A neutral germanium-site vacancy in Bi₂GeTe₄ (space group #160) (28-atom cell) was studied in PBE0, where its calculated energy of the lowest unoccupied state relative to the highest occupied state equals 0.622 eV.
AgBiO₂ (space group #166) was studied in PBE+D3, where its cell volume per atom equals 19 A^3/atom.
Within mBJ, a nitrogen atom occupying an oxygen lattice site (3-fold site) in CrNa₂O₄ (space group #63) (12.5% N) is found to have a net spin magnetization integrated over the cell of 1 μ_B and a largest single-site spin moment (m_max) of 0.610 μ_B.
NbPS (space group #71) was studied in r2SCAN meta-GGA, where its D(E) averaged from about 0.2 eV below to about 0.2 eV above EF equals 0.472 states/eV per atom.
Within DFT (PBEsol), Al₂InN₅Sc₂(100) surface (space group #12) (8.8 Å film) is found to have an electron affinity of 3.7 eV.
Within PBE+D3(BJ), AuH₄Li₃O₄ (space group #8) is found to have an a of 10.57 Å, a cell length b of 6.554 Å, a c of 3.075 Å, a density of 4.458 g/cm3, a mean nearest-neighbor separation of 1.324 Å and a lattice angle β of the conventional cell of 90.30 deg.
Within DFT (PBE), Br₄ClNa₅(100) surface (space group #139) (8.4 Å film) is found to have a mean nearest-neighbor separation of 2.861 Å, a geometric slab thickness excluding atomic radii of 6.591 Å and a minimum nearest-neighbour distance of 2.745 Å.
Within MACE-MPA-0 (machine-learned potential), BaAg2Ga (space group R-3m) (remark: without LO-TO splitting) is found to have a highest Γ-point phonon frequency of 137 cm⁻¹.